Calculated properties

Crystal  Space group  System  Method  Remark  Surface energy [J/m²]
Sc3PtGa5  P-62m, hexagonal  (10-10)-oriented surface, thickness t = 11.4 Å  HSEsol  doubtful: it includes the strain energy of another functional's geometry  1.79